DFT results

HSE06 on r2SCAN geometries run on amorphous Ga-Zn oxide (Ga:Zn = 2:1), Zn atom (bonded to 4 O; 3.91 Å from the defect) at interstitial H (charge -1; as H on metal; nearest metals Ga at 1.6 Å, Ga at 2.0 Å, Ga at 2.5 Å, Ga at 3.1 Å and Zn at 3.4 Å) (remark: such values missed their lab check; a learned potential made the glass; usually not the lowest form at this charge) finished: ⁶⁷Zn quadrupolar coupling constant C_Q = 18.7 MHz
HSE06 on r2SCAN geometries run on gallium zinc oxide (amorphous, 1 Ga per 5 Zn), Zn atom (bonded to 4 O; 3.98 Å from the defect) at an O vacancy (charge 0; the missing O was bonded to 4 Zn; nearest metals Zn at 1.5 Å, Zn at 1.5 Å, Zn at 1.9 Å, Zn at 2.4 Å and Zn at 3.4 Å) (remark: such values missed their lab check; a learned potential made the glass) finished: ⁶⁷Zn quadrupolar coupling constant C_Q = -18.5 MHz
HSE06 on r2SCAN geometries run on indium zinc oxide (amorphous, 1 In per 3 Zn), Zn atom (bonded to 5 O; to 4 O without the defect; 3.38 Å from the defect) at interstitial H (charge -1; as H on metal; nearest metals Zn at 1.7 Å, In at 1.9 Å, Zn at 2.2 Å, In at 2.5 Å and Zn at 2.9 Å) (remark: such values missed their lab check; a learned potential made the glass; usually not the lowest form at this charge) finished: ⁶⁷Zn quadrupolar coupling constant C_Q = 24.6 MHz
r²SCAN run on amorphous InGaZnO4 of low density (4.75 g/cm³), Zn atom (bonded to 4 O; 3.42 Å from the defect) at an O vacancy holding one H (charge -1; as H on metal; the missing O was bonded to 2 In, 1 Ga and 1 Zn; nearest metals In at 1.7 Å, Ga at 2.0 Å, In at 2.4 Å, Zn at 2.7 Å and Zn at 3.4 Å) (remark: such values missed their lab check; a learned potential made the glass; it may ionize in a larger cell; metals trap two of the electrons, and in HSE06 such forms are almost never as stable as charge +1) finished: ⁶⁷Zn quadrupolar coupling constant C_Q = -29.3 MHz, quadrupole asymmetry parameter η = 0.64